Simulation summary

r2SCAN gives the 30° Shockley partial dislocation on the basal plane in AlN (P63mc) (Burgers vector 1/3⟨1-100⟩, line along ⟨11-20⟩, glide plane (0001), core structure: Al core: glide set, with its core atoms paired along the line; N core: glide set, unreconstructed, dipole array with cores 14 Å apart) (remark: not checked against measurements; the cell has little or no gap, so it may not be converged) a shortest Al-N bond (at the Al core) of 1.83 Å, a longest Al-N bond (at the Al core) of 1.97 Å and a Al-Al bond length (at the Al core) of 2.69 Å.